[DFT (PBEsol)] tetragonal WMoO6 (P4cc, #103), -2.25% biaxial strain parallel to (001): E(ε) − E(0) = 7.814 meV/atom, mean in-plane normal stress in the tension-positive convention = -4.240 GPa
[PET-OMat-S (machine-learned potential)] monoclinic InGaN2 (Cm, #8), ε = +3% along [100], all other strain components zero: E(ε) − E(0) = 9.085 meV/atom, uniaxial normal stress (compression negative) = 6.852 GPa
[rev-vdW-DF2] Re4S2SeTe5 (Pm): heat of formation = -0.1 eV/atom
[DFT (LDA)] rhombohedral KTiPI (R3m, #160): calculated E_gap = 0.0 eV
[DFT (PBE)] monoclinic CdZn3O4 (Cm, #8), P = 4 GPa: a-axis length = 12.25 Å, cell parameter along the b axis = 3.325 Å, unit-cell parameter c = 5.793 Å, calculated density = 5.923 g/cc, average nearest-neighbor distance = 2.006 Å, minimum first-shell coordination distance d_min of Zn = 1.959 Å
[SevenNet-l3i5+D3(BJ) (machine-learned potential)] rhombohedral Li2GaAlGe2 (R3m, #160): average volume per atom = 18 Å³/atom
[HSEsol] rhombohedral CdMnSSe (R3m, #160): largest atomic spin magnetic moment = 4.404 Bohr magnetons
[DFT (PBEsol)] orthorhombic RbLaCuO3 (Imm2, #44), P = 2 GPa: average volume per atom = 15 Å³/atom
[DFT (PBEsol)] cubic Ni3Al (trinickel aluminide) (Fm-3m, #225), P = 12 GPa: average volume per atom = 10 Å³/atom
[DFT (PBE)] orthorhombic Co2RuPdSi8 (Pmm2, #25): calculated density = 5.356 g/cc, average nearest-neighbor distance = 2.341 Å, a-axis length = 3.834 Å, cell parameter along the b axis = 5.647 Å, unit-cell parameter c = 7.877 Å, mean Pd-site bond distance (CN = 8) = 2.501 Å
[r²SCAN+D3(BJ)] HfSSe (P-3m1), P-3m1 order with 12% unlike pairs: calculated density = 6.786 g/cc, average nearest-neighbor distance = 2.588 Å, a-axis length = 3.683 Å, unit-cell parameter c = 24.12 Å
[r²SCAN+rVV10] rhombohedral In2TeSe (R3m, #160), P = 8 GPa: average volume per atom = 27 Å³/atom
[DFT (PBEsol)] stannite-type copper cadmium tin selenide, +1% biaxial strain parallel to (001): a-axis length = 5.860 Å, unit-cell parameter c = 11.24 Å, calculated density = 5.799 g/cc, average nearest-neighbor distance = 2.453 Å, minimum first-shell coordination distance d_min of Sn = 2.592 Å, largest Sn–ligand distance in the first coordination shell = 2.592 Å [experimental value: unstrained Cu2CdSnSe4 (stannite, I-42m): a = 5.831, c = 11.394 Å (300 K), density 5.778 g/cm³ (300 K, X-ray)]
[DFT (PBEsol)] TiRuIrAl (P4mm) (remark: doubtful): C44 = 123.0 GPa, νH = 0.276, polycrystalline P-wave velocity = 6.072 km/s, polycrystalline transverse sound velocity = 3.376 km/s, θD from the mean sound velocity = 466.4 K
[rVV10] cubic Laves phase MgZn2 (remark: without LO-TO splitting): highest-frequency Γ mode without LO–TO splitting = 264 cm⁻¹
[DFT (PBEsol)] hexagonal MoSb (P-6m2, #187): density of states within about 0.2 eV of the Fermi energy = 0.509 states/eV per atom, mean Fermi velocity ⟨vF⟩ = 5.024 10⁵ m/s